Simulation summary

Formula & Symmetry & Theory & Minimum direct band gap (evGW0) [eV] \\
\hline
Rb2SnBr5Cl & I4mm & evGW0 from PBE & 3.49 \\
Cl1 N1 Sr2 & R$\bar{3}$m, no. 166 & evGW0 from PBE & 3.50 \\
F1 O4 Pb1 Re1 & P2$_1$, no. 4 & evGW0 from PBE & 6.05 \\
LiH2PO4 & Pna21 & evGW0 from r2SCAN & 10.18 \\
Na3As & P63cm & evGW0 from r2SCAN & 1.22 \\
Cs3 O4 P1 & P2$_1$/m, no. 11 & evGW0 from r2SCAN & 6.86 \\
Al1 H1 Si1 Sr1 & P3m1, no. 156 & evGW0 from PBE & 1.74 \\
MoSBr & F-43m & evGW0 from r2SCAN & 1.86 \\